DFT results

[HSE06] sanmartinite (zinc tungsten oxide), Re at the W position (Re_W), substitution level 1/4 (remark: doubtful: differences from other cells or methods may come from unequal k-meshes, smearings or other settings): largest spin moment on one atom = 0.468 μB
[PBEsol] GaCrB2O6 in R-3, No. 148: largest spin moment on one atom = 2.804 μB
[PBEsol] CmCl3(10-10) surface in P63/m, No. 176, 6.4 Å slab: largest spin moment on one atom = 6.643 μB
[AM05] HfCs2BrI5 in I4mm, No. 107, neutral H interstitial (H_i), 36-atom supercell: largest spin moment on one atom = 0.249 μB
[PBE0-1/3] Mo3Ni2O8 in P63mc, No. 186, Nb at the Mo position (Nb_Mo), substitution level 1/6: largest spin moment on one atom = 1.790 μB
[HSE06+D3(BJ)] Ta2WVS8 in P3m1, Sb substituting for S (site 6 of 8), 1 in 24: largest spin moment on one atom = 1.143 μB
[HISS] MnYSiN, (100)-cut slab, slab thickness of about 7 Å, indexed in the ordered cell, Mn atoms nearest the surface replaced with Co: largest spin moment on one atom = 3.354 μB
[r²SCAN] TiVO4 in C2/m: largest spin moment on one atom = 0.767 μB
[HSE06] GaFe7N2 in Fm-3m, No. 225, neutral Fe vacancy (V_Fe) (12-fold site), 40-atom supercell: largest spin moment on one atom = 3.141 μB
[r²SCAN] Cu3TiO4 in P2/m, No. 10: largest spin moment on one atom = 0.641 μB
[PBEsol] Ba2HoNbO6 (barium holmium niobate) in Fm-3m, No. 225, (110) surface plane, 11.9 Å slab: largest spin moment on one atom = 3.850 μB
[OFR2] RuMgLi2O4 in P2/m, No. 10: largest spin moment on one atom = 1.431 μB
[r²SCAN+SOC] MnMg2I6 in P-31m, No. 162: largest spin moment on one atom = 4.473 μB, largest orbital moment on one atom, in size = 0.015 μB
[revTPSS] MgCrP2O7 in C2: largest spin moment on one atom = 3.695 μB
[HSE06] MnTiZr2S6 in R3, No. 146 (remark: doubtful): largest spin moment on one atom = 4.283 μB
[r²SCAN+rVV10] CaMnCl4 in P2/m, sheet, 2 layers: largest spin moment on one atom = 4.579 μB
[r²SCAN] MnAg2F6 in C2/m, No. 12: largest spin moment on one atom = 2.652 μB
[r²SCAN+rVV10] double perovskite ReLa2LiO6(010) surface, 11.3 Å slab (remark: doubtful: differences from other cells or methods may come from unequal k-meshes, smearings or other settings): largest spin moment on one atom = 1.548 μB
[HISS] V2Ba3O3S4 in P63, No. 173: largest spin moment on one atom = 1.859 μB
[r²SCAN] BiNiF5 in C2/c, No. 15 (remark: not the ground state): largest spin moment on one atom = 1.756 μB
[PBEsol+U] UCs2I4Br2 in I4/mmm, No. 139: largest spin moment on one atom = 2.122 μB
[r²SCAN+D3(BJ)] VCl3 (vanadium trichloride) in C2/m, No. 12: largest spin moment on one atom = 1.814 μB
[LDA] Cr2Sr3O8(100) surface in C2, No. 5, 8.6 Å slab: largest spin moment on one atom = 1.469 μB
[LDA+U] NpNa4O5 in I4/m, No. 87: largest spin moment on one atom = 0.988 μB
[r²SCAN] CuNa2F4(010) surface in P21/c, No. 14, 13.8 Å slab: largest spin moment on one atom = 0.759 μB
[SCAN+rVV10] KMnCl3 (potassium manganese trichloride) in P4/mbm, No. 127, (101) surface plane, 8.1 Å slab (remark: not the ground state): largest spin moment on one atom = 4.481 μB
[r²SCAN] CdFr2Se2 in Ibam, No. 72, neutral H interstitial (H_i), 30-atom supercell (remark: doubtful): largest spin moment on one atom = 0.731 μB
[HSE06] AlVO3(100) surface in P21/m, No. 11, 4.9 Å slab (remark: not the ground state): largest spin moment on one atom = 1.471 μB
[HSE06] GaMnMg14 in P-6m2, No. 187, neutral N interstitial (N_i), 48-atom supercell: largest spin moment on one atom = 4.613 μB
[r²SCAN+rVV10] LiCrP2O7 (lithium chromium diphosphate) in P21, No. 4: largest spin moment on one atom = 2.559 μB
[r²SCAN] NiBa2F6 in P-3m1, No. 164: largest spin moment on one atom = 1.745 μB [lab value: NiBa2F6 (tetragonal, I4/mmm): ordered moment = 1.9 μB (for Ni, 4.2 K)]
[r²SCAN] IrMn2N(11-20) surface in P-6m2, No. 187, 9.2 Å slab: largest spin moment on one atom = 3.411 μB